According to r2SCAN, tetragonal NiTi$_{4}$Si [P4/mcc] has a max. atomic moment of 0.46 μB, a J$_{s}$ of 0.00 T, a magnitude of the spin polarization at the Fermi level of 0.00 % and a magnetic energy difference ΔE = E$_{other}$ − E$_{FM}$ (lowest-energy other order) of -9 meV per magnetic atom.